Task: estimate the r2SCAN result for IrLaP (No. 194).
Answer: magnetic moment per atom 0.0 μB per atom

Task: estimate the r²SCAN+rVV10 result for La5Ge3N (P63/mcm).
Answer: magnetic moment per atom 0.0 μB per atom

Task: estimate the r²SCAN+rVV10 result for I6K2MgPb (No. 146).
Answer: magnetic moment per atom 0.0 μB per atom

Task: estimate the r2SCAN result for Mg2Al3Ge4 (P-3m1).
Answer: magnetic moment per atom 0.0 μB per atom